Within DFT-HSE06, O interstitial in amorphous InGaZnO4 (cooling rate 3 K/ps) (mean over 3 sites with 1 In + 1 Ga + 1 Zn around the defect's anion, Fermi level at the conduction band minimum, against ½O2) (remark: a learned potential made the glass; not checked against measurements, and a related check on crystals missed) is found to have an energy required to form the defect in charge state -2 of -1.11 eV.